Calculated properties

Crystal	Space group	Case	Method	Result
double perovskite Cs2AgAsCl6	-	-	r2SCAN+rVV10	dNN(As–Cl) 2.50 Å; dNN(Ag–Cl) 2.67 Å; dNN(Cs–Cl) 3.66 Å
Ca2Zn5Si	Cmcm	-	r²SCAN	dNN(Zn–Si) 2.44 Å; nearest-neighbour spacing d(Zn–Zn) 2.49 Å; dNN(Ca–Zn) 3.07 Å
Sc2Au2Zn15	R-3m	-	r²SCAN	principal EFG component Vzz at the Sc site -0.63 ×10²¹ V/m²; asymmetry parameter η of the Sc EFG tensor 0.00; Sc quadrupolar coupling constant CQ (absolute value) 3.35 MHz; highest NQR transition frequency for Sc 0.717 MHz
Y2ZrNi9	R-3m	-	r²SCAN	plasma frequency ωp 2.71 eV; Fermi velocity vF (rms) 2.06 ×10⁵ m/s; resistivity–mean free path product (ρλ) 17.0 ×10⁻¹⁶ Ω m²; ħω_p,min 2.70 eV; ωp,max 2.73 eV; ρ0λ along the best axis 16.8 ×10⁻¹⁶ Ω m²
LaBS3	P2_1/m	-	r²SCAN	formation energy from the elements -1.49 eV per atom
BaBe2AsP	I4mm	-	r²SCAN	splitting of the top two valence bands 0.00 eV
BaAg2Ga	P6_3/mmc	-	r²SCAN	DOS at EF 0.52 per eV per atom
Y6IrAg5	Cmmm	193Ir Mössbauer spectrum	r²SCAN	δIS (Ir, rel. to Ir metal) 1.93 mm/s
CrMoS4	P-6m2	-	r2SCAN+rVV10	mean Bader basin volume V_Bader of Cr 8.9 Å^3; mean Bader basin volume V_Bader of Mo 12.3 Å^3; mean Bader basin volume V_Bader of S 21.2 Å^3
MgPtF6	R-3	-	r²SCAN	splitting of the top two valence bands 0.07 eV
Ag6GaAl	P4/mmm	-	r²SCAN	abs. cross section per particle volume (small sphere in water, 400–700 nm) 27 μm²/μm³; abs. cross section per particle volume (small sphere in water, 700–1350 nm) 1.7 μm²/μm³
C2H2Cu3I2N3	P2/c	-	r2SCAN+rVV10	mean Bader basin volume V_Bader of Cu 16.1 Å^3; mean Bader basin volume V_Bader of C 8.9 Å^3; mean Bader basin volume V_Bader of N 13.2 Å^3; mean Bader basin volume V_Bader of H 5.8 Å^3; mean Bader basin volume V_Bader of I 39.6 Å^3
Cs2KAuO2	P4_2/mnm	-	r2SCAN+rVV10	cell volume per atom 26.2 Å3/atom
TaNi4Al5	P4/mmm	-	r²SCAN	spectral width of the hyperbolic regime 0.00 eV; average imaginary part of the interband relative permittivity (800–2500 nm) 30
C13H17NO3SSe2	P-1	-	r2SCAN+rVV10 shifted to the HSE06 gap	principal index of refraction at λ = 589 nm with vibration direction 23° from c 1.75; principal refractive index at 589 nm (13° from b) 1.85; RI (589 nm, ⊥ bc plane) 1.94
BaAu2Al	Pnma	-	r²SCAN	Ba 5p PDOS per atom integrated over occupied states 6.0; centroid of the occupied Ba 5p PDOS (EF = 0) -13.88 eV; Au 5d PDOS per atom integrated over occupied states 9.7; centroid of the occupied Au 5d PDOS (EF = 0) -4.94 eV; Al 3p PDOS per atom integrated over occupied states 2.6; centroid of the occupied Al 3p PDOS (EF = 0) -3.22 eV